Calculated properties

crystal	functional	remark	log10 of the site-normalized forward rate constant in s⁻¹ at unit coverages, 200 °C	log10 of the site-normalized forward rate constant in s⁻¹ at unit coverages, 300 °C	log10 of the site-normalized forward rate constant in s⁻¹ at unit coverages, 400 °C
the reaction Al(CH3)3F* + RuOF3* → Al(CH3)2F* + RuO(CH3)F3* on Ru(0001)	harmonic transition-state theory on RPBE//rev-vdW-DF2	a bond is so stretched that an adsorbate may be little more than its pieces; a pose with a barely broken bond is lower; the barrier may be far too high, as the path may not begin at the reactant's lowest pose; the path may not begin at the reactant's pose; only an estimate, as no saddle converged; a reactant or product has no intact minimum	-7.3	-3.5	-0.9